Relaxed structures from a DFT study of the reaction O-Sb(OEt)2* + Se(SiMe3)2 → O-Sb(OEt)(Se(SiMe3))* + SiMe3(OEt) (ligand swap with a co-reactant; following O-H* + Sb(OEt)3 → O-Sb(OEt)2* + EtOH; the grafted Sb is bonded to one O of the surface) on α-cristobalite SiO2(101) with 4.9 single silanols per nm²

They can include metastable forms and reference structures, such as a clean host or a free molecule. Learned potentials proposed many of the starting structures, and made any amorphous part.

A slab (C5H29O65SbSeSi33), relaxed in r2SCAN+rVV10 with the first 40 atoms held:
134
Lattice="12.8567 0 0 -2.0524 12.6918 0 0 0 30" pbc="T T F"
H 7.08 2.814 6
H 3.353 5.987 6
H -0.375 9.16 6
H 8.755 12.333 6
H 1.73 0.184 6.474
H 10.859 3.357 6.474
H 7.132 6.53 6.474
H 3.405 9.703 6.474
O 5.86 1.102 7.332
O 2.133 4.275 7.332
O 11.262 7.448 7.332
O 7.535 10.621 7.332
Si 6.589 2.542 7.355
Si 2.862 5.715 7.355
Si -0.866 8.888 7.355
Si 8.264 12.061 7.355
Si 2.254 0.295 7.843
O 9.267 0.518 7.774
Si 11.383 3.467 7.843
O 5.539 3.691 7.774
Si 7.656 6.64 7.843
O 1.812 6.864 7.774
Si 3.929 9.813 7.843
O 10.941 10.037 7.774
O 0 2.816 7.898
O 9.129 5.989 7.898
O 5.402 9.162 7.898
O 1.675 12.335 7.898
Si 5.232 0.017 8.345
O 2.383 1.84 8.29
Si 1.505 3.19 8.345
O 11.512 5.013 8.29
Si 10.634 6.363 8.345
O 7.785 8.186 8.29
Si 6.907 9.536 8.345
O 4.058 11.358 8.29
O 7.806 2.577 8.414
O 4.078 5.75 8.414
O 0.351 8.923 8.414
O 9.481 12.096 8.414
Si 10.775 11.238 8.849
Si 9.107 1.72 8.854
O 10.408 2.677 8.864
Si 5.378 4.893 8.854
O 6.682 5.847 8.863
Si 1.65 8.066 8.854
O 2.954 9.019 8.864
O -0.774 12.188 8.866
O 5.232 0.646 9.835
O 1.521 3.832 9.82
O 10.671 6.998 9.825
O 6.957 10.17 9.824
O 10.527 10.66 10.336
O 8.93 1.157 10.36
O 5.193 4.338 10.361
O 1.456 7.506 10.358
O 0.105 2.132 11.244
O 9.22 5.312 11.224
O 5.482 8.496 11.212
Si 4.588 0.396 11.298
Si 0.866 3.563 11.265
Si 9.998 6.733 11.258
Si 6.277 9.909 11.254
O 1.745 11.672 11.255
O -0.176 4.754 11.603
O 8.966 7.93 11.587
O 5.262 11.116 11.577
O 3.596 1.61 11.679
Si 9.406 1.349 11.898
Si 5.661 4.54 11.9
Si 1.922 7.698 11.898
Si 11.045 10.838 11.857
O -0.345 10.189 12.002
O 10.882 0.753 12.146
O 7.136 3.933 12.145
O 3.403 7.103 12.132
O 9.502 2.911 12.304
O 5.781 6.105 12.296
O 2.019 9.251 12.329
O -1.674 12.391 12.268
O 5.776 0.383 12.398
Si 12.438 1.098 12.388
O 2.031 3.614 12.376
Si 8.685 4.298 12.377
O 11.148 6.753 12.397
Si 4.947 7.484 12.364
O 7.423 9.908 12.398
Si 1.17 10.632 12.363
Si -0.388 5.882 12.746
Si 8.747 9.043 12.742
Si 5.049 12.222 12.742
O 8.356 0.549 12.834
Si 3.341 2.759 12.803
O 0.887 6.873 12.832
O 10.015 10.045 12.832
O 4.619 3.759 12.85
O -0.177 1.779 13.847
O 8.912 5.021 13.828
O 5.159 8.219 13.813
O 1.268 11.35 13.792
H 0.714 1.685 14.218
O 2.958 2.151 14.243
H 9.817 4.968 14.167
O -0.731 5.165 14.171
H 8.686 7.361 14.209
H 6.056 8.166 14.17
O 8.433 8.292 14.156
H 4.994 10.498 14.151
O 4.828 11.451 14.162
H -0.359 4.287 14.319
H -0.915 9.177 14.401
H 6.539 2.014 14.558
H 3.572 1.534 14.71
H 0.454 8.5 15.299
C -0.619 8.71 15.341
H -1.121 7.739 15.404
O 4.583 0.464 15.49
C 6.223 2.213 15.584
H 5.453 2.985 15.56
Sb 2.006 11.253 15.599
H 9.595 10.578 15.934
H 7.081 2.599 16.139
C 5.706 0.954 16.243
H 6.49 0.19 16.27
Se -0.189 11.856 16.732
Si -1.115 9.736 16.82
C 9.905 10.044 16.835
H 9.358 9.099 16.866
H 5.385 1.161 17.271
H 9.612 10.639 17.702
H 0.52 8.725 18.389
C -0.561 8.878 18.383
H -1.037 7.896 18.461
H -0.822 9.456 19.271

A slab (C5H29O65SbSeSi33), relaxed in r2SCAN+rVV10 with the first 40 atoms held:
134
Lattice="12.8567 0 0 -2.0524 12.6918 0 0 0 30" pbc="T T F"
H 7.08 2.814 6
H 3.353 5.987 6
H -0.375 9.16 6
H 8.755 12.333 6
H 1.73 0.184 6.474
H 10.859 3.357 6.474
H 7.132 6.53 6.474
H 3.405 9.703 6.474
O 5.86 1.102 7.332
O 2.133 4.275 7.332
O 11.262 7.448 7.332
O 7.535 10.621 7.332
Si 6.589 2.542 7.355
Si 2.862 5.715 7.355
Si -0.866 8.888 7.355
Si 8.264 12.061 7.355
Si 2.254 0.294 7.843
O 9.266 0.518 7.774
Si 11.383 3.467 7.843
O 5.539 3.691 7.774
Si 7.656 6.64 7.843
O 1.812 6.864 7.774
Si 3.929 9.813 7.843
O 10.942 10.037 7.774
O 0 2.816 7.898
O 9.129 5.989 7.898
O 5.402 9.162 7.898
O 1.675 12.335 7.898
Si 5.232 0.017 8.345
O 2.383 1.84 8.29
Si 1.505 3.19 8.345
O 11.512 5.013 8.29
Si 10.634 6.363 8.345
O 7.785 8.186 8.29
Si 6.907 9.536 8.345
O 4.058 11.358 8.29
O 7.806 2.577 8.414
O 4.078 5.75 8.414
O 0.351 8.923 8.414
O 9.48 12.096 8.414
Si 10.775 11.238 8.849
Si 9.107 1.719 8.854
O 10.408 2.676 8.864
Si 5.378 4.893 8.855
O 6.681 5.848 8.864
Si 1.65 8.066 8.854
O 2.955 9.019 8.864
O -0.775 12.188 8.866
O 5.234 0.648 9.834
O 1.52 3.831 9.821
O 10.67 7 9.825
O 6.954 10.169 9.825
O 10.528 10.66 10.337
O 8.93 1.153 10.359
O 5.195 4.337 10.361
O 1.456 7.505 10.358
O 0.105 2.132 11.246
O 9.219 5.314 11.224
O 5.486 8.496 11.221
O 1.75 11.668 11.245
Si 4.589 0.394 11.295
Si 0.867 3.562 11.266
Si 9.997 6.735 11.259
Si 6.279 9.909 11.258
O -0.174 4.754 11.605
O 8.966 7.931 11.591
O 5.264 11.116 11.583
O 3.592 1.604 11.677
Si 9.409 1.349 11.895
Si 5.663 4.536 11.9
Si 1.924 7.696 11.896
Si 11.049 10.837 11.857
O -0.34 10.189 11.999
O 10.883 0.748 12.144
O 7.14 3.931 12.146
O 3.405 7.1 12.131
O 9.509 2.912 12.295
O 5.781 6.101 12.298
O 2.023 9.25 12.325
O -1.67 12.391 12.266
O 5.776 0.384 12.397
Si 12.439 1.096 12.387
O 2.034 3.612 12.376
Si 8.688 4.296 12.376
O 11.149 6.753 12.396
Si 4.948 7.479 12.369
O 7.427 9.913 12.4
Si 1.175 10.631 12.356
Si -0.387 5.882 12.746
Si 8.749 9.046 12.745
Si 5.05 12.227 12.743
O 8.357 0.554 12.833
Si 3.342 2.753 12.802
O 4.622 3.751 12.848
O 0.888 6.872 12.831
O 10.02 10.045 12.832
O -0.178 1.776 13.847
O 8.919 5.012 13.829
O 5.156 8.209 13.821
O 1.282 11.355 13.781
H 0.711 1.676 14.221
O 2.961 2.146 14.242
H 9.826 4.959 14.164
O -0.734 5.168 14.172
H 8.703 7.376 14.227
H 6.052 8.152 14.18
O 8.433 8.301 14.161
H 5.015 10.514 14.165
O 4.831 11.462 14.168
H -0.353 4.295 14.326
H -0.964 9.131 14.426
H 6.537 2.045 14.602
H 3.575 1.526 14.705
H 0.468 8.504 15.258
H -1.073 7.691 15.443
C -0.608 8.678 15.352
O 4.588 0.456 15.48
C 6.198 2.227 15.623
H 5.415 2.986 15.592
Sb 2.011 11.246 15.589
H 9.585 10.458 16.05
H 7.037 2.622 16.199
H 6.486 0.201 16.287
C 5.69 0.952 16.258
Se -0.193 11.839 16.711
Si -1.061 9.698 16.85
C 9.954 9.958 16.948
H 9.436 8.999 17.029
H 5.35 1.14 17.283
H 9.685 10.566 17.814
H 0.678 8.744 18.34
C -0.406 8.865 18.388
H -0.848 7.87 18.496
H -0.639 9.442 19.284

A slab (C5H29O65SbSeSi33), relaxed in r2SCAN+rVV10 with the first 40 atoms held:
134
Lattice="12.8567 0 0 -2.0524 12.6918 0 0 0 30" pbc="T T F"
H 7.08 2.814 6
H 3.353 5.987 6
H -0.375 9.16 6
H 8.755 12.333 6
H 1.73 0.184 6.474
H 10.859 3.357 6.474
H 7.132 6.53 6.474
H 3.405 9.703 6.474
O 5.86 1.102 7.332
O 2.133 4.275 7.332
O 11.262 7.448 7.332
O 7.535 10.621 7.332
Si 6.589 2.542 7.355
Si 2.862 5.715 7.355
Si -0.866 8.888 7.355
Si 8.264 12.061 7.355
Si 2.254 0.295 7.843
O 9.267 0.518 7.774
Si 11.383 3.467 7.843
O 5.539 3.691 7.774
Si 7.656 6.64 7.843
O 1.812 6.864 7.774
Si 3.929 9.813 7.843
O 10.941 10.037 7.774
O 0 2.816 7.898
O 9.129 5.989 7.898
O 5.402 9.162 7.898
O 1.675 12.335 7.898
Si 5.232 0.017 8.345
O 2.383 1.84 8.29
Si 1.505 3.19 8.345
O 11.512 5.013 8.29
Si 10.634 6.363 8.345
O 7.785 8.186 8.29
Si 6.907 9.536 8.345
O 4.058 11.358 8.29
O 7.806 2.577 8.414
O 4.078 5.75 8.414
O 0.351 8.923 8.414
O 9.481 12.096 8.414
Si 10.775 11.238 8.849
Si 9.107 1.72 8.854
O 10.407 2.677 8.864
Si 5.379 4.893 8.854
O 6.681 5.848 8.863
Si 1.65 8.066 8.853
O 2.954 9.019 8.864
O -0.774 12.188 8.866
O 5.234 0.648 9.834
O 1.519 3.829 9.822
O 10.67 7 9.824
O 6.954 10.169 9.825
O 10.527 10.66 10.336
O 8.93 1.153 10.358
O 5.195 4.336 10.36
O 1.459 7.504 10.358
O 9.22 5.314 11.224
O 5.484 8.498 11.222
O 1.748 11.671 11.246
Si 4.589 0.397 11.295
O 0.104 2.134 11.25
Si 0.867 3.563 11.268
Si 9.997 6.735 11.258
Si 6.279 9.911 11.258
O -0.173 4.756 11.606
O 8.965 7.931 11.589
O 5.264 11.119 11.582
O 3.592 1.607 11.675
Si 9.408 1.349 11.895
Si 5.664 4.537 11.898
Si 1.925 7.697 11.896
Si 11.048 10.836 11.856
O -0.341 10.188 11.995
O 10.882 0.747 12.142
O 7.14 3.932 12.144
O 3.405 7.102 12.136
O 9.509 2.912 12.295
O 5.782 6.102 12.294
O 2.024 9.253 12.322
O -1.671 12.39 12.265
O 5.775 0.385 12.398
Si 12.438 1.095 12.389
O 2.033 3.613 12.378
Si 8.689 4.297 12.375
O 11.149 6.756 12.395
Si 4.95 7.481 12.371
O 7.428 9.914 12.399
Si 1.174 10.632 12.354
Si -0.388 5.886 12.746
Si 8.749 9.046 12.744
Si 5.049 12.228 12.743
O 8.356 0.556 12.834
Si 3.343 2.756 12.802
O 4.623 3.754 12.847
O 0.888 6.876 12.831
O 10.021 10.043 12.832
O 8.919 5.014 13.828
O 5.161 8.208 13.823
O 1.274 11.354 13.781
O -0.182 1.768 13.852
H 0.704 1.661 14.229
O 2.966 2.146 14.242
H 9.825 4.96 14.164
O -0.736 5.173 14.172
H 8.699 7.374 14.225
H 6.059 8.155 14.177
O 8.431 8.299 14.159
H 5.019 10.517 14.169
O 4.827 11.463 14.168
H -0.344 4.308 14.337
H -0.96 9.141 14.421
H 6.556 2.038 14.615
H 3.581 1.526 14.703
H 0.46 8.507 15.269
H -1.087 7.704 15.441
C -0.615 8.689 15.352
O 4.593 0.453 15.473
C 6.204 2.222 15.632
H 5.422 2.982 15.589
Sb 2.012 11.245 15.585
H 9.586 10.495 16.006
H 7.036 2.618 16.217
H 6.481 0.197 16.303
C 5.687 0.95 16.264
Se -0.186 11.845 16.715
Si -1.08 9.714 16.842
C 9.936 9.993 16.909
H 9.409 9.038 16.984
H 5.336 1.14 17.284
H 9.659 10.604 17.77
H 0.617 8.737 18.364
C -0.465 8.874 18.392
H -0.924 7.886 18.494
H -0.705 9.457 19.282

A molecule (C5H14OSi), relaxed in r2SCAN+rVV10:
21
C5H14OSi
C 2.477 -0.439 -1.852
C 1.714 -0.28 -0.556
O 0.357 0.015 -0.848
H 2.418 0.478 -2.44
H 2.056 -1.252 -2.443
H 3.527 -0.659 -1.653
H 1.783 -1.201 0.037
H 2.152 0.53 0.043
C -0.339 1.496 1.534
Si -0.808 0.158 0.317
C -1.012 -1.462 1.225
C -2.359 0.603 -0.605
H 0.568 1.242 2.087
H -0.167 2.448 1.029
H -1.134 1.648 2.269
H -0.111 -1.737 1.778
H -1.241 -2.275 0.533
H -1.828 -1.401 1.949
H -2.231 1.537 -1.155
H -3.203 0.726 0.077
H -2.62 -0.175 -1.325
